At the HSE06 ΔSCF on r2SCAN+rVV10 geometries level, a surface C atom (bonded to 3 H, and to C of the adsorbate; 0.6 Å below the adsorbate-free surface's top heavy atom) beside reacted CO2 (turned into C2H3O2 (with CH3 from the slab, on Si)) on (101) face of alpha-cristobalite SiO2 with 2.4 O-bound trimethylsilyl groups and 2.4 OH groups per square nanometre (coverage 0.61 × 10¹⁴ cm⁻²) (remark: its lab check passed, but had no case like this; one of several forms of this termination; other products may be lower) shows a core-level C 1s binding energy (from the vacuum level of the adsorbate-free surface, calibrated to one measured line) of 290.12 eV.